Computed values

With DD-r2SCAN, we obtain for the Na–Ti complex (Na_Mg–Ti_Mg) in MgO (ground-state configuration in each charge state) (remark: the supercell may bias an open shell's anisotropy; not checked against measurements) a lowest principal value of the elastic dipole (positive if it expands the crystal) (charge -1, Fermi level at the valence band top) of 9.3 eV, a middle principal value of the elastic dipole (positive if it expands the crystal) (charge -1, Fermi level at the valence band top) of 9.9 eV and a highest principal value of the elastic dipole (positive if it expands the crystal) (charge -1, Fermi level at the valence band top) of 12.0 eV.
Calculations on the Zn–vacancy complex (Zn_Ga–V_N) in GaN (charge +1, spin 1/2, about Cs symmetry, nucleus: Ga with 4 N at 1.93 to 1.98 Å, 3.08 Å from the atom with the most spin, mean of 2 alike) with DFT-HSE06 (remark: this charge is never the stable one; rough, as it's sensitive to the k-mesh; the isotropic part lacks core polarization) yield an isotropic ⁶⁹Ga hyperfine coupling a of 29.1 MHz and an axial ⁶⁹Ga hyperfine coupling b (A∥ = a + 2b) of 1.84 MHz.
With DFT-r2SCAN, we obtain for a Ga atom (bonded to 4 O; 3.46 Å from the defect) at interstitial H (charge -1; as a hydroxyl; nearest metals In at 2.3 Å, Ga at 2.5 Å, Ga at 2.6 Å, Ga at 2.7 Å and Zn at 3.0 Å) in amorphous indium gallium zinc oxide with an atomic ratio of In:Ga:Zn = 2:3:1 (remark: not checked against measurements; a learned potential made the glass; metals trap two of the electrons, and in HSE06 such forms are almost never as stable as charge +1; includes a lasting rearrangement of the glass; without the cell's charged background, about 0.2 eV higher per unit of positive charge; with the core hole its sign may differ) an initial-state Ga 1s binding-energy shift (relative to its element's mean in the defect-free film) of -0.07 eV and an initial-state Ga 1s binding-energy shift (relative to the same atom without the defect) of -0.15 eV.
With LAK on r2SCAN geometries, we obtain for an O atom (bonded to 3 In and 1 Ga; to 2 In and 1 Ga without the defect; 2.43 Å from the defect) at an O vacancy (charge +2; the missing O was bonded to 1 Ga and 3 Zn; nearest metals Ga at 1.8 Å, Zn at 2.0 Å, Zn at 2.3 Å, Zn at 2.5 Å and Ga at 2.9 Å) in amorphous indium gallium zinc oxide with an atomic ratio of In:Ga:Zn = 1:1:4 (remark: such values missed their lab check; a learned potential made the glass) a quadrupole coupling C_Q of ¹⁷O of -4.36 MHz.
Calculations on an O atom (bonded to 1 Ga and 3 Zn; to 1 Ga and 2 Zn without the defect; 3.91 Å from the defect) at an O vacancy (charge +2; the missing O was bonded to 1 Ga and 2 Zn; nearest metals Zn at 1.9 Å, Ga at 2.2 Å, Zn at 2.6 Å, Ga at 3.2 Å and Ga at 3.9 Å) in amorphous Ga-Zn oxide (Ga:Zn = 1:2) with HSE06 on r2SCAN geometries (remark: such values missed their lab check; a learned potential made the glass; includes a lasting rearrangement of the glass) yield a quadrupole coupling C_Q of ¹⁷O of -3.12 MHz.
Calculations on Cu at the Ti position (Cu_Ti) in rutile TiO2 (P42/mnm, No. 136) (total magnetic moment 2 μB for q = -1 and 1 μB for q = -2) with HISS (remark: depends on the cell's size; the host also self-traps holes; such barriers missed their lab check, and real ones can be far lower) yield a classical capture barrier from the configuration-coordinate curves (hole capture at charge -2) of 0.01 eV and a Marcus capture barrier (hole capture at charge -2) of 0.01 eV.
With HSE06 on r2SCAN+rVV10 geometries, we obtain for wurtzite Al0.75Sc0.25N with compensating vacancies on 2.08% of the cation sites and compensating vacancies on 2.08% of the N sites (stress-free, one quasi-random Al35Sc12N47 cell, lowest unconstrained path found for polarization reversal in 48 formula units) (remark: not checked against measurements) a switching barrier of 52.5 meV per formula unit.
With ωB97M-V//ωB97X-D3(BJ), we obtain for the gas-phase dissociative electron attachment e⁻ + BMe3(thf) → BMe2(thf) + CH3⁻ (thf: tetrahydrofuran) (remark: not checked against measurements) a thermochemical threshold energy at 0 K of 4.27 eV.
Calculations on the reaction HCOOH* → COOH* + H* on Ir(211) precovered with 1.6 (EtCp) per nm² (1.82 nm² cell) with r2SCAN+rVV10//rev-vdW-DF2 (remark: not checked against measurements) yield a reaction energy (each species adsorbed separately) of -1.19 eV.
Calculations on Si–Si bond oxidation by H2O2 in the presence of HCl in water (SiH2(SiH3)-SiH3 cluster model of Si) (one-step oxidation mechanism, with 3 additional explicit waters, etchant as a preformed complex at 1 M) with ωB97M-V/C-PCM//B3LYP-D4 (remark: this method missed its lab check; the change with temperature is unreliable) yield a log10 of the Eyring rate per bond in s⁻¹ (80 °C, 1 mol/L of preassociated etchant) of -9.2.
With r2SCAN on r2SCAN+rVV10 geometries, we obtain for a free-standing β-Ga2O3 (100) slab (C2/m phase) with 6 cation layers (Miller indices for a 12.2 × 3.0 × 5.8 Å cell, 2×1 supercell, unpassivated, 2 Mg_Ga + 1 V_O per 35 Å² cell, dopants in the central layers) (remark: not checked against measurements) a solution energy (taking up rock-salt MgO and giving off β-Ga2O3) of 0.974 eV per Mg and a magnitude of the change on doping in the vacuum-level step of 0.15 eV.
With LC-ωPBE-D3(BJ)/SMD//B3LYP-D4, we obtain for the hydrolytic ring opening of the silicon nitride model cluster SiF2NH(SiH2NH) at the Si–N bond of SiF2-NH with H3PO4 assistance in aqueous solution (3 extra explicit H2O, [etchant] = 1 M, associative pathway) (remark: this method missed its lab check; the change with temperature is unreliable; another path, with a much lower barrier, may be taken instead; ωB97M-V's Si-N barriers are far below those from measured etch rates) a log10 of the Eyring rate per bond in s⁻¹ (80 °C, 1 mol/L of etchant) of 5.5 and a log10 of the Eyring rate per bond in s⁻¹ (160 °C, 1 mol/L of etchant) of 5.8.
With r2SCAN ΔSCF on r2SCAN+rVV10 geometries, we obtain for a C atom (bonded to 2 F and C, and to Ta of the surface; C-F 1.37 to 1.47 Å, C-C 1.51 Å, C-surface Ta 2.28 Å) of intact adsorbed hexafluorobutadiene on clean (100) facet of the cubic polymorph of TaN (distorted structure) (adsorbate coverage of 0.65 per nm²) (remark: its lab check passed, but had no case like this; the thin slab distorts; the surface is metastable, as it has a lower form; the slab is probably too thin, so it may be 0.4 eV off; at best metastable, as a reacted form is lower) a core-level C 1s binding energy (from the Fermi level, calibrated to one measured line) of 288.31 eV.
Calculations on a C atom (bonded to 3 H and N; one of 4 alike) of intact adsorbed Zr(NEtMe)4 on adsorbate-free Ru (0001) facet (adsorbate coverage of 0.63 per nm²) with PBEsol ΔSCF on r2SCAN+rVV10 geometries (remark: not checked against measurements) yield a core-level C 1s binding-energy shift (relative to C bonded to 3 H and N in gaseous Zr(NEtMe)4, a mean over 4 such atoms, after adding the adsorbate-free surface's work function) of -0.31 eV.
Calculations on the band of the bend of OH bonded to Ge (the lower in wavenumber of 2 such; one mode per cell) at the reacting site after the step O-H* + SiMe3(NMe2) → O-SiMe3* + HNMe2 on Ge(100)-(2×1):H,OH (one of each per dimer, OH at the same end of every dimer in a row) (computational cell 1.3 nm² in area) with r2SCAN+rVV10 (remark: not checked against measurements; the product may have lower forms) yield an infrared intensity (per cell, field normal to the surface) of 31 km/mol.
Calculations on a Zn atom (bonded to 4 O; 3.32 Å from the defect) at an O vacancy with one H 4.0 Å away (charge -1; as H on metal; the missing O was bonded to 1 In, 1 Ga and 1 Zn; the metals nearest to the vacant site are Ga at 1.4 Å, In at 1.7 Å, Zn at 2.2 Å, Zn at 3.3 Å and In at 3.5 Å) in amorphous InGaZnO4 with DFT-r2SCAN (remark: such values missed their lab check; a learned potential made the glass; metals trap two of the electrons, and in HSE06 such forms are almost never as stable as charge +1; the sign means little, as η is near 1) yield a quadrupole coupling C_Q of ⁶⁷Zn of -15.7 MHz and a field-gradient asymmetry η of 0.94.
With r2SCAN+rVV10, we obtain for the reaction Co* + Cl* + CH3OH(g) → Co(OCH3)* + HCl(g) at the added Co atom (originally bonded to 4 Cl) on CoCl2(10-14) with one added CoCl2 unit (1.49 nm² cell) (remark: not checked against measurements) a reaction energy of the ligand's uptake of 0.17 eV.
Calculations on Al on Mg's site in Mg3CdTe4 (P-43m) (an ordered alloy, with the pure elements as reservoirs) with r2SCAN+rVV10 with HSE06 band edges (remark: not checked against measurements) yield a formation energy with Fermi level in mid gap of 1.10 eV and a most stable charge with Fermi level in mid gap of 1 e.
Calculations on vanadium at the B position in c-BN (charge +1, spin 1/2, about D2d symmetry, nucleus: V with 4 N at 1.79 Å, part of the defect and with the most spin) with r2SCAN on HSE06 geometries (remark: not checked against measurements) yield a quadrupole coupling eQVzz/h of ⁵¹V of -6.99 MHz.
With LAK + Landauer transport, we obtain for the CsCl-type NiAl Σ3 (111)[1-10] symmetric tilt boundary with Sn replacing Al (7.04 solute atoms/nm²) (remark: the same calculation in r2SCAN missed its lab check on pure metals' clean boundaries; may not be converged) a specific resistance added to the clean boundary's of -0.061 fΩ m², a specific resistance of 0.657 fΩ m², a mean electron reflection probability of 41.4 % and a Landauer conductance per area of 0.6310 ×10¹⁵ S/m².
With DFT-PBEsol, we obtain for polar o-HfO2 co-doped on the cation sublattice with Ca (3.12%) and Ta (6.25%) (all stresses relaxed to zero, one SQS model Hf29Ta2CaO64, homogeneous (not domain-wall) switching with polar and spacer layers swapped) (remark: not checked against measurements; another path to the same state is lower) a switching barrier of 80.3 meV per formula unit.
With rev-vdW-DF2, we obtain for the reaction Rh(CH2CHCH2)* + O* → Rh* + CH2CH(CH2)O* on Rh(100) (remark: the saddle is only one stage's, and another may be higher; DFT didn't follow the whole path) a Rh-C distance in the transition state (breaking bond) of 3.51 Å, a C-O distance in the transition state (forming bond) of 1.45 Å, a magnitude of the transition state's imaginary frequency (rigid slab) of 73 cm-1, a net Bader charge on the adsorbate in the transition state of -0.65 e and a zero-point correction to the forward barrier of 0.08 eV.
Calculations on the La–vacancy complex (La_Hf–V_O) in ordered Hf0.5Zr0.5O2 (Pc, No. 7) (polar orthorhombic phase, Hf and Zr in alternate (001) planes, charge -2, spin 1/2, on the O site with 2 Hf and 1 Zr at a mean 2.11 Å, about C1 symmetry, nucleus: Zr with 7 O at 2.04 to 2.33 Å, 6.19 Å from the atom with the most spin) with DFT-HSE06 (remark: hardly checked against measurements for such a metal; much of the isotropic part may be the PAW potential's error; the isotropic part is numerically unsure by about 3 MHz; the orbital term is left out, and may be large; the isotropic part lacks core polarization) yield a principal ⁹¹Zr hyperfine value (smallest in size) of 0.63 MHz, a principal ⁹¹Zr hyperfine value (middle in size) of 8.46 MHz and a principal ⁹¹Zr hyperfine value (largest in size) of 12.3 MHz.
With HSE06 on r2SCAN geometries, we obtain for an O atom (bonded to 1 In and 2 Ga; 2.84 Å from the defect) at interstitial H (charge -1; as a hydroxyl; nearest metals Ga at 2.4 Å, Ga at 2.5 Å, Ga at 2.5 Å, In at 2.9 Å and Ga at 3.2 Å) in a-In-Ga-O (cation ratio In:Ga = 1:2) (remark: such values missed their lab check; a learned potential made the glass; metals trap two of the electrons, and in HSE06 such forms are almost never as stable as charge +1) a quadrupole coupling C_Q of ¹⁷O of 5.90 MHz.